crystal  space group  functional  remark  ΔE_mix vs. R3m NbO2 and R3m WO2 [meV/atom]
Nb3WO8  R3m  PET-OMat-S (machine-learned potential)  doubtful: it includes the strain energy of another functional's geometry  -29.38